Computed values

hybrid DFT (HSE06) predicts that CdZnMg4O6 (#5) (remark: doubtful: it includes the strain energy of another functional's geometry) has an energy of mixing from Mg2ZnO3 and Mg2CdO3 in the C2/c structure of 9.398 meV/atom.